MgZn2Si3N6 (Cm) was studied in PBE+D3(BJ), where its isotropic shear modulus μ (Hill approximation) equals 90.68 GPa, its polycrystalline Young's modulus (Hill) equals 231.3 GPa, its highest Γ-point phonon frequency of the simulation cell equals 1023 cm^-1 and its excess enthalpy over a mechanical mixture of R3m ZnSiN2 and R3m MgSiN2 equals -9.170 meV atom⁻¹.

Within PBE+D3(BJ), a 2D sheet of Fe2AsI (P4mm) (layer count 4) is found to have a cleavage energy of 0.69 J/m^2.

BaSrZrSnO6 (I-4) was studied in r2SCAN meta-GGA (remark: doubtful: two programs disagree under PBEsol), where its harmonic mean of the directional hole effective masses equals 1.889 m0.

Within r2SCAN meta-GGA, Ba4HfZrPb2O12 (I4/mmm) (remark: doubtful: the cell and its end members may not have kept one structure) is found to have an excess enthalpy over a mechanical mixture of P4/mmm Ba2ZrPbO6 and P4/mmm Ba2HfPbO6 of -0.169 meV atom⁻¹.